Simulation summary

Q: What does HSE give for a N vacancy in β-trisilicon tetranitride (charge +2, spin 1/2, on the N site with 3 Si at a mean 1.73 Å, about Cs symmetry, nucleus: N with 3 Si at 1.68 to 1.76 Å, 1.68 Å from the atom with the most spin, mean of 2 alike) (remark: this charge is never the stable one)?
A: The principal component of A(¹⁴N) with the smallest absolute value is 10.6 MHz, the ¹⁴N A-tensor eigenvalue of intermediate magnitude is 10.8 MHz, the largest-magnitude principal value of the ¹⁴N hyperfine tensor is 17.2 MHz and the part of the ¹⁴N hyperfine constant a_iso due to core-electron spin polarization is -1.92 MHz.

Task: estimate the HSE result for the vacancy–H complex (V_Si–H_i) in sinoite (disilicon dinitride oxide) (charge -2, spin 1/2, about C1 symmetry, nucleus: N with 3 Si at 1.72 to 1.75 Å, 2.65 Å from the atom with the most spin).
Answer: principal component of A(¹⁴N) with the smallest absolute value 4.39 MHz, ¹⁴N A-tensor eigenvalue of intermediate magnitude 4.49 MHz, largest-magnitude principal value of the ¹⁴N hyperfine tensor 18.0 MHz and part of the ¹⁴N hyperfine constant a_iso due to core-electron spin polarization -4.30 MHz

Q: What does HSE give for a substitutional Sb impurity at the N site in alpha-gallium mononitride (charge +2, spin 1, about C1 symmetry, nucleus: N with 4 Ga at 1.91 to 1.98 Å, 3.16 Å from the atom with the most spin) (remark: the ground state is unsure)?
A: The principal component of A(¹⁴N) with the smallest absolute value is 3.65 MHz, the ¹⁴N A-tensor eigenvalue of intermediate magnitude is 3.67 MHz, the largest-magnitude principal value of the ¹⁴N hyperfine tensor is 12.0 MHz and the part of the ¹⁴N hyperfine constant a_iso due to core-electron spin polarization is -2.70 MHz.

Q: What does HSE give for a substitutional Si impurity at the N site in wurtzite aluminium nitride (charge 0, spin 1/2, about C1 symmetry, nucleus: N with 4 Al at 1.87 to 1.89 Å, 3.13 Å from the atom with the most spin)?
A: The principal component of A(¹⁴N) with the smallest absolute value is 2.77 MHz, the ¹⁴N A-tensor eigenvalue of intermediate magnitude is 2.82 MHz, the largest-magnitude principal value of the ¹⁴N hyperfine tensor is 6.73 MHz and the part of the ¹⁴N hyperfine constant a_iso due to core-electron spin polarization is -1.16 MHz.